First-principles data

| compound | space group | functional | calculated band gap by HISS [eV] | calculated excess of the least direct gap over the band gap by HISS [eV] |
|---|---|---|---|---|
| MgAs₂O₆ | P4₂/mnm | HISS | 3.83 | 0.00 |